Calculated properties

Compound  Space group  Method  Result
rhombohedral titanium zinc carbide Ti₂Zn₂C  R3̄m, No. 166  r2SCAN  real dielectric function ε_1(633 nm) -8.8; absorptive part ε_2 of the complex permittivity for 633 nm light 26
Na2PdPtIn4  Amm2  r2SCAN  ε_2 at 3 eV excluding the intraband (Drude) term 9.1; ε_2 at 5 eV excluding the intraband (Drude) term 4.1
tetragonal barium indium telluride Ba₄InTe₅  I4, No. 79  r2SCAN+rVV10  principal EFG component V_zz at the Ba site 2.10 ×10²¹ V/m²; electric field gradient asymmetry η at the barium nucleus 0.68; magnitude of C_Q(Ba) 12.0 MHz; frequency of the uppermost Ba NQR line 6.44 MHz; principal EFG component V_zz at the In site -5.37 ×10²¹ V/m²; electric field gradient asymmetry η at the indium nucleus 0.00
trigonal TaNaTeO₆  P3̄1c, No. 163  r2SCAN  V/N 13.5 Å³/atom
monoclinic C₁₆H₂₀O  P2₁, No. 4  r2SCAN+rVV10 shifted to the HSE06 gap  RI at 589 nm (along b) 1.71; RI at 589 nm (30° from the c axis) 1.73; RI at 589 nm (vibration direction 33° from a) 1.78
monoclinic barium neptunium plutonium oxide Ba₃Np₂PuO₉  C2/m, No. 12  r2SCAN  calculated VBM–CBM gap 0.74 eV
orthorhombic NaH₂I  Pmmn, No. 59  r2SCAN with spin–orbit coupling  valence-band spin-splitting energy 0.00 meV; spin-splitting parameter α of the valence band 0.00 eV Å; conduction band spin-splitting energy 0.00 meV; spin-splitting parameter α of the conduction band 0.00 eV Å
monoclinic Ca₆Sb₂AsP  P2₁/c, No. 14  r2SCAN+rVV10  C44 24.9 GPa; C55 17.8 GPa; C66 25.2 GPa; C15 -0.1 GPa; C25 -0.8 GPa; C35 1.0 GPa